Simulation summary

When an O atom (bonded to 1 Ga and 2 Zn at 1.83 to 1.92 Å) in low-density non-crystalline InGaZnO4 (mass density 4.75 g/cm³) (defect-free, melt-quenched sample 2) is calculated with r2SCAN (remark: such values missed their lab check; a learned potential made the glass), the ¹⁷O C_Q is 5.04 MHz and the electric field gradient asymmetry parameter is 0.06.